| formula | space group | case | theory | remark | overall reaction energy per removed atom [eV] |
|---|---|---|---|---|---|
| LaCl₃ in its bulk form | P63/m | etch reaction LaCl3(s) + H2O(g) → LaCl2(OH)(g) + HCl(g) | HSE06-D3(BJ)//r2SCAN+rVV10 | only r2SCAN+rVV10 has a lab check's verdict | 4.22 |
| amorphous AlF₃ | - | reaction Al* + 3 F* + 2 CO(g) → Al vacancy + AlF3(CO)2(g) at a top Al atom (originally bonded to 5 F), 1.39 nm^2 surface supercell | rev-vdW-DF2//r2SCAN+rVV10 | not checked against measurements; one site of one small amorphous model | 2.70 |